DFT results

[PBE+D3(BJ)] Ta3S5Te in Cm, sheet, 2 layers: energy of cleavage = 0.51 J/m²
[r2SCAN+D3(BJ)-ATM] Zr2S2SeTe in Pm, sheet, 3 layers: energy of cleavage = 0.27 J/m²
[PBE+D3(BJ)] ReSSe in P-3m1, No. 164, two-dimensional (2D) nanosheet, 2 layers: energy of cleavage = 0.78 J/m²
[PBE+D3(BJ)] PtSn2VS8 in P2, No. 3, two-dimensional (2D) nanosheet, 1 layer (remark: doubtful: the cell's symmetry or starting geometry may have kept it from a lower structure): energy of cleavage = 0.40 J/m²
[r2SCAN+D4] cadmium dichloride (CdCl2) in R-3m, No. 166, two-dimensional (2D) nanosheet, 2 layers: energy of cleavage = 0.16 J/m²
[PET-MAD-S 1.6+D3(BJ) (machine-learned potential)] ZrSSe in P3m1, sheet, 1 layer: energy of cleavage = 0.35 J/m²
[r2SCAN+D3(BJ)] gamma-gallium monoselenide, two-dimensional (2D) nanosheet, 3 layers: energy of cleavage = 0.26 J/m²
[PBE+D4] Bi2Te2Se in R-3m, No. 166, two-dimensional (2D) nanosheet, 3 layers: energy of cleavage = 0.42 J/m²